Q: What does rev-vdW-DF2 give for the reaction Al(CH2CHCH2)(C2H5)2* → Al(C2H5)2* + CH2CHCH2* on Al-terminated Ni2Al3(10-11)?
A: The aluminum-carbon distance in the activated complex (bond being broken) is 2.80 Å, the ν_imag of the transition state (magnitude, slab frozen) is 50 cm⁻¹, the net Bader charge of the adsorbate at the transition state is -1.78 e and the change in forward activation energy on including zero-point energy is -0.02 eV.